Computed values

At the RPBE//rev-vdW-DF2 level, the elementary step N₂O* → N₂* + O* on C₆H₆-covered Mo(110) with 1.7 preadsorbed C₆H₆ per nm² (simulation cell of 1.75 nm² in the surface plane) shows a reverse activation energy relative to the separately adsorbed products of 3.24 eV and a TS energy vs. gas-phase reactant of -1.70 eV.
At the r²SCAN+rVV10//rev-vdW-DF2 level, AlH(CH₃)₂(ads) → AlH(CH₃)(ads) + CH₃(ads) on the Al-terminated (100) surface of RuAl at a CO precoverage of 11.2 nm⁻² (simulation cell of 1.07 nm² in the surface plane) (remark: the same calculation in rev-vdW-DF2 missed its lab check on clean surfaces' barriers; the layer rearranges into a higher form than its reference, and a lower one may exist; an adsorbed state may be short-lived; the barrier may be too low, as DFT didn't follow the whole path) shows a reverse activation energy relative to the separately adsorbed products of 1.14 eV.